Computed values

According to DFT (PBEsol), Cr2Pd3Pt5 in Pm (remark: not the ground state) has an E_mix (ref. CrPd4 and CrPt4, both I4/m) of -11.39 meV/atom, an isotropic Poisson ratio (VRH) of 0.291, a polycrystalline longitudinal sound velocity of 4.308 km s⁻¹, an aggregate shear-wave velocity V_S of 2.338 km s⁻¹ and a Debye temperature from elastic constants of 319.5 K.